We ran transition-state theory on r²SCAN+rVV10 (no better than guessing on published processes) on the initial uptake of WCl5 with no inhibitor on bare Mo(110) versus amorphous SiO2 with 4.1 OH per nm² (precursor at 10 Pa) (remark: this method missed its lab check on sticking probabilities; first steps on ideal surfaces, not a film's selectivity; one patch of a glass that a learned potential made; the slab has a lower form; this approach missed its lab check on selectivity; uptake on Mo(110) may be too high) and found that its log10 of the uptake rate ratio of Mo(110) to SiO2 at 250 °C is 0.1, its log10 of the uptake rate ratio of Mo(110) to SiO2 at 400 °C is 0.7 and its log10 of the uptake rate ratio of Mo(110) to SiO2 at 550 °C is 1.2.